crystal & space group & method & result \\
\hline
LaNi3Al2 & P6/mmm & r²SCAN & resistivity times mean free path along worst axis 19.1 ×10⁻¹⁶ Ω m² \\
FeNi12Zn3 & P4/mmm & r²SCAN & resistivity times mean free path along worst axis 12.7 ×10⁻¹⁶ Ω m²; spin polarisation of current 52 % \\
NiAuZn4 & C2/m & r²SCAN & resistivity times mean free path along worst axis 9.55 ×10⁻¹⁶ Ω m² \\
Sr3La & P63/mmc & r²SCAN & resistivity times mean free path along worst axis 69.5 ×10⁻¹⁶ Ω m²; spin polarisation of current -17 % \\
Ca3MgAu6Ge4 & Imm2 & r²SCAN & resistivity times mean free path along worst axis 44.4 ×10⁻¹⁶ Ω m² \\
VIr2Pd & Amm2 & r²SCAN & resistivity times mean free path along worst axis 15.4 ×10⁻¹⁶ Ω m²; spin polarisation of current 5 % \\
Ca8In2Ga & C2/m & r²SCAN & resistivity times mean free path along worst axis 150 ×10⁻¹⁶ Ω m²; spin polarisation of current 66 % \\
Sr2Rh3CuGa4 & P-4m2 & r²SCAN & resistivity times mean free path along worst axis 27.0 ×10⁻¹⁶ Ω m² \\